Compound  Space group  System  Functional  Unit cell dimension a [Å]  b-axis lattice constant [Å]  c lattice constant [Å]  Calculated density [g cm⁻³]  Average nearest-neighbor distance [Å]  Smallest first-neighbour distance of oxygen [Å]
NbO4Ru  No. 65  10 GPa  DFT (PBE)  6.469  6.559  3.098  6.518  1.989  1.979